Computed values

[HSE] Ba2TiRuO6 (Cmmm): near-Fermi-level density of states (DOS, window half-width ≈ 0.4 eV) = 0.093 states/eV per atom, spin polarization around the Fermi energy = -99.98 %, maximum local spin moment = 1.272 μ_B
[r²SCAN] orthorhombic Sr₂Mg₅Si₃ (#35), Ba_Sr (12-fold site), 1 in 6: lattice parameter along the a axis = 6.388 Å, lattice parameter b = 6.398 Å, unit cell dimension c = 11.89 Å, ⟨d⟩ from the doped site to its 12 NNs = 3.535 Å, ΔV_atom/V_atom = 1.112 %